Formula, Case, Functional, Remark, Result
aqueous-phase reaction between H2O and SiF3(SiH2OH) forming SiH3(OH) and SiF3(OH), "undissociated species, c = 1 mol/L, pure H2O as implicit solvent only", ωB97M-V/C-PCM//B3LYP-D4, checked against only a few measurements, Gibbs free energy of reaction at 25 °C -134.2 kJ mol⁻¹
aqueous-phase reaction between Si(NH2)2(OSiH3)(NHSiH3) and H2O2 forming SiH3(NH2) and Si(NH2)2(OOH)(OSiH3), "undissociated species, c = 1 mol/L, pure H2O as implicit solvent only", LC-ωPBE-D3(BJ)/SMD//B3LYP-D4, checked against only a few measurements, Gibbs free energy of reaction at 25 °C -12.9 kJ mol⁻¹
the aqueous reaction H2O + Ta(O)(OH)2(NHTa(O)(OH)2) → Ta(O)(OH)2(NH2) + Ta(O)(OH)3, "undissociated molecules at 1 mol/L in pure water, no explicit solvent", PBE0-D3(BJ)/SMD//B3LYP-D4, checked against only a few measurements, Gibbs free energy of reaction at 25 °C -45.0 kJ mol⁻¹
aqueous-phase reaction between SiHF3 and NH2OH forming SiF3(ONH2) and H2, "undissociated species, c = 1 mol/L, pure H2O as implicit solvent only", ωB97M-V/C-PCM//B3LYP-D4, checked against only a few measurements, Gibbs free energy of reaction at 25 °C -72.3 kJ mol⁻¹
the aqueous reaction SiH(CH3)2(OSiH3) + H3PO4 → P(O)(OH)2(OSiH(CH3)2) + SiH3(OH), "undissociated molecules at 1 mol/L in pure water, no explicit solvent", LC-ωPBE-D3(BJ)/SMD//B3LYP-D4, checked against only a few measurements, Gibbs free energy of reaction at 25 °C 1.7 kJ mol⁻¹
reaction of ZrF3(OSi(OH)3) with H3PO4 in water to give ZrF3(OP(O)(OH)2) and Si(OH)4, "undissociated species, c = 1 mol/L, pure H2O as implicit solvent only", LC-ωPBE-D3(BJ)/SMD//B3LYP-D4, checked against only a few measurements, Gibbs free energy of reaction at 25 °C -6.7 kJ mol⁻¹
the aqueous reaction H2O2 + Si(OH)2(OSiH3)2 → H2O + Si(OH)(OOH)(OSiH3)2, "undissociated molecules at 1 mol/L in pure water, no explicit solvent", ωB97M-V/SMD//B3LYP-D4, checked against only a few measurements, Gibbs free energy of reaction at 25 °C 25.1 kJ mol⁻¹; ΔE_elec of reaction 10.8 kJ mol⁻¹
reaction CH3C(O)OOH + SiF3(Ge(SiH3)3) → CH3COOH + SiF3(OGe(SiH3)3) in water, "undissociated species, c = 1 mol/L, pure H2O as implicit solvent only", ωB97M-V/C-PCM//B3LYP-D4, checked against only a few measurements, Gibbs free energy of reaction at 25 °C -443.4 kJ mol⁻¹
the aqueous reaction HOOCCOOH + W(O)2(OH)(OW(O)2(OH)) → W(O)2(OH)(OC(O)(C(O)(OH))) + W(O)2(OH)2, "undissociated molecules at 1 mol/L in pure water, no explicit solvent", r2SCAN-D4/SMD//B3LYP-D4, checked against only a few measurements, Gibbs free energy of reaction at 25 °C 33.9 kJ mol⁻¹
the aqueous reaction HF + Si(OH)2(CH2OH)(OSiH3) → SiF(OH)2(CH2OH) + SiH3(OH), "undissociated molecules at 1 mol/L in pure water, no explicit solvent", ωB97M-V/SMD//B3LYP-D4, checked against only a few measurements; the continuum hydrates HF too weakly, Gibbs free energy of reaction at 25 °C -31.3 kJ mol⁻¹; ΔE_elec of reaction -23.6 kJ mol⁻¹
the aqueous reaction Si(CH3)3(NHSiF3) + H2O → Si(CH3)3(NH2) + SiF3(OH), "undissociated molecules at 1 mol/L in pure water, no explicit solvent", DLPNO-CCSD(T)/CBS//B3LYP-D4 plus ωB97M-V/SMD solvation, checked against only a few measurements, Gibbs free energy of reaction at 25 °C -21.3 kJ mol⁻¹
aqueous-phase reaction between HF and SiF3(CH2NH2) forming CH3(NH2) and SiF4, "undissociated species, c = 1 mol/L, pure H2O as implicit solvent only", r2SCAN-D4/SMD//B3LYP-D4, checked against only a few measurements; the continuum hydrates HF too weakly, Gibbs free energy of reaction at 25 °C -124.6 kJ mol⁻¹
the aqueous reaction H2O + Si(OH)3(SbH2) → Si(OH)4 + SbH3, "undissociated molecules at 1 mol/L in pure water, no explicit solvent", r2SCAN-D4/SMD//B3LYP-D4, checked against only a few measurements, Gibbs free energy of reaction at 25 °C -94.4 kJ mol⁻¹
aqueous-phase reaction between HF and Si(OH)3(SiF3) forming SiF4 and SiH(OH)3, "undissociated species, c = 1 mol/L, pure H2O as implicit solvent only", ωB97M-V/C-PCM//B3LYP-D4, checked against only a few measurements, Gibbs free energy of reaction at 25 °C -148.3 kJ mol⁻¹
aqueous-phase reaction between NH2OH and Si(OH)3(GeH3) forming Si(OH)3(ONH2) and GeH4, "undissociated species, c = 1 mol/L, pure H2O as implicit solvent only", r2SCAN-D4/SMD//B3LYP-D4, checked against only a few measurements, Gibbs free energy of reaction at 25 °C -95.0 kJ mol⁻¹
the aqueous reaction CH3C(O)OOH + SiH(CH3)3 → CH3COOH + Si(OH)(CH3)3, "undissociated molecules at 1 mol/L in pure water, no explicit solvent", ωB97M-V/SMD//B3LYP-D4, checked against only a few measurements, Gibbs free energy of reaction at 25 °C -439.3 kJ mol⁻¹; ΔE_elec of reaction -446.5 kJ mol⁻¹
the aqueous reaction HOCl + SiH2(OH)(PH2) → HCl + SiH2(OH)(OPH2), "undissociated molecules at 1 mol/L in pure water, no explicit solvent", r2SCAN-D4/SMD//B3LYP-D4, checked against only a few measurements, Gibbs free energy of reaction at 25 °C -301.9 kJ mol⁻¹
the aqueous reaction S(O)2(OH)(OOH) + H16Si10 (SMILES [SiH2]1[SiH]2[SiH2][SiH]3[SiH2][SiH]1[SiH2][SiH]([SiH2]2)[SiH2]3) → H2SO4 + H16OSi10 (SMILES O[Si]12[SiH2][SiH]3[SiH2][SiH]([SiH2][SiH]([SiH2]3)[SiH2]1)[SiH2]2), "undissociated molecules at 1 mol/L in pure water, no explicit solvent", ωB97M-V/SMD//B3LYP-D4, checked against only a few measurements, Gibbs free energy of reaction at 25 °C -417.1 kJ mol⁻¹; ΔE_elec of reaction -423.6 kJ mol⁻¹
aqueous-phase reaction between HCl and Sn(OH)(OSnOH) forming SnCl(OH) and Sn(OH)2, "undissociated species, c = 1 mol/L, pure H2O as implicit solvent only", ωB97M-V/C-PCM//B3LYP-D4, checked against only a few measurements, Gibbs free energy of reaction at 25 °C -63.7 kJ mol⁻¹
aqueous-phase reaction between HF and Hf(OH)3(NH2) forming NH3 and HfF(OH)3, "undissociated species, c = 1 mol/L, pure H2O as implicit solvent only", ωB97M-V/SMD//B3LYP-D4, checked against only a few measurements; the continuum hydrates HF too weakly, Gibbs free energy of reaction at 25 °C -125.4 kJ mol⁻¹; ΔE_elec of reaction -128.9 kJ mol⁻¹
aqueous-phase reaction between HF and Si(OH)(GeH3)2(SiH3) forming SiF(OH)(GeH3)(SiH3) and GeH4, "undissociated species, c = 1 mol/L, pure H2O as implicit solvent only", r2SCAN-D4/SMD//B3LYP-D4, checked against only a few measurements; the continuum hydrates HF too weakly, Gibbs free energy of reaction at 25 °C -115.0 kJ mol⁻¹
aqueous reaction HF + H16GeOSi9 (SMILES O[Si]12[SiH2][SiH]3[SiH2][SiH]([SiH2][SiH]([SiH2]3)[GeH2]1)[SiH2]2) → H17FGeOSi9 (SMILES O[Si]1(F)[SiH2][SiH]2[SiH2][SiH]([GeH3])[SiH2][SiH]([SiH2]2)[SiH2]1), "undissociated species, c = 1 mol/L, pure H2O as implicit solvent only", LC-ωPBE-D3(BJ)/SMD//B3LYP-D4, checked against only a few measurements; the continuum hydrates HF too weakly, Gibbs free energy of reaction at 25 °C -64.8 kJ mol⁻¹
aqueous-phase reaction between S(O)2(OH)(OOH) and SiH(OH)3 forming H2SO4 and Si(OH)4, "undissociated species, c = 1 mol/L, pure H2O as implicit solvent only", DLPNO-CCSD(T)/CBS//B3LYP-D4 plus ωB97M-V/SMD solvation, checked against only a few measurements, Gibbs free energy of reaction at 25 °C -477.8 kJ mol⁻¹
process H2O2 + Sn(OH)3(OSnF2(OH)) → SnF2(OH)(OOH) + Sn(OH)4 in the aqueous phase, "undissociated species, c = 1 mol/L, pure H2O as implicit solvent only", r2SCAN-D4/SMD//B3LYP-D4, checked against only a few measurements, Gibbs free energy of reaction at 25 °C 9.7 kJ mol⁻¹
aqueous-phase reaction between Br2 and SiH(OSiH3)3 forming HBr and SiBr(OSiH3)3, "undissociated species, c = 1 mol/L, pure H2O as implicit solvent only", r2SCAN-D4/SMD//B3LYP-D4, checked against only a few measurements, Gibbs free energy of reaction at 25 °C -198.6 kJ mol⁻¹
reaction of Si(OH)3(OSi(OSiH3)3) with H3PO4 in water to give Si(OH)3(OP(O)(OH)2) and Si(OH)(OSiH3)3, "undissociated species, c = 1 mol/L, pure H2O as implicit solvent only", ωB97M-V/C-PCM//B3LYP-D4, checked against only a few measurements, Gibbs free energy of reaction at 25 °C 9.0 kJ mol⁻¹
aqueous-phase reaction between HF and AlCl2(NH2)(H2O) forming NH3 and AlFCl2(H2O), "undissociated species, c = 1 mol/L, pure H2O as implicit solvent only", DLPNO-CCSD(T)/CBS//B3LYP-D4 plus ωB97M-V/SMD solvation, checked against only a few measurements; the continuum hydrates HF too weakly, Gibbs free energy of reaction at 25 °C -19.5 kJ mol⁻¹
the aqueous reaction SiF2(NH2)(N(SiH3)2) + H2O2 → SiF2(NH2)(OOH) + SiH3(NHSiH3), "undissociated molecules at 1 mol/L in pure water, no explicit solvent", PBE0-D3(BJ)/SMD//B3LYP-D4, checked against only a few measurements, Gibbs free energy of reaction at 25 °C -7.3 kJ mol⁻¹
aqueous reaction NH2OH + H16Si10 (SMILES [SiH2]1[SiH]2[SiH2][SiH]3[SiH2][SiH]1[SiH2][SiH]([SiH2]2)[SiH2]3) → H19NOSi10 (SMILES NO[SiH2][SiH]1[SiH2][SiH]2[SiH2][SiH2][SiH2][SiH]([SiH2]1)[SiH2]2), "undissociated species, c = 1 mol/L, pure H2O as implicit solvent only", r2SCAN-D4/SMD//B3LYP-D4, checked against only a few measurements, Gibbs free energy of reaction at 25 °C -16.1 kJ mol⁻¹
aqueous-phase reaction between SiF3(AsH2) and H2O forming SiF3(OH) and AsH3, "undissociated species, c = 1 mol/L, pure H2O as implicit solvent only", ωB97M-V/SMD//B3LYP-D4, checked against only a few measurements, Gibbs free energy of reaction at 25 °C -80.6 kJ mol⁻¹; ΔE_elec of reaction -65.0 kJ mol⁻¹
the aqueous reaction H2O2 + AlCl2(SbH2)(H2O) → H2O + AlCl2(OSbH2)(H2O), "undissociated molecules at 1 mol/L in pure water, no explicit solvent", r2SCAN-D4/SMD//B3LYP-D4, checked against only a few measurements, Gibbs free energy of reaction at 25 °C -433.8 kJ mol⁻¹
the aqueous reaction HCl + Se(GeH3)(GeH2OH) → SeH(GeH3) + GeH2Cl(OH), "undissociated molecules at 1 mol/L in pure water, no explicit solvent", LC-ωPBE-D3(BJ)/SMD//B3LYP-D4, checked against only a few measurements, Gibbs free energy of reaction at 25 °C -20.8 kJ mol⁻¹